Comparing methods with experiment: density

CsLuCdTe3 (Cmcm): lab: 6.106 g/cm³ (orthorhombic, X-ray density) | calculated: r²SCAN 5.92 g/cm³; GGA-PBE 5.79 g/cm³; HSE 5.86 g/cm³; HSEsol 6.17 g/cm³; r2SCAN+rVV10 6.16 g/cm³
BiPdTe (P213): lab: 10 g/cm³ (michenerite) | calculated: GGA-PBE 9.52 g/cm³; r²SCAN 9.68 g/cm³; r2SCAN+rVV10 9.84 g/cm³
Th2N2Se (P-3m1): lab: 9.43 g/cm³ (Ce2O2S type, X-ray density, X-ray diffraction) | calculated: GGA-PBE 9.31 g/cm³; GGA-PBEsol 9.606 g/cm³; HSE 9.44 g/cm³; r²SCAN 9.32 g/cm³; r2SCAN+rVV10 9.42 g/cm³
monoclinic Na4P4O12·4H2O: lab: 2.36 g/cm³ | calculated: r²SCAN 2.19 g/cm³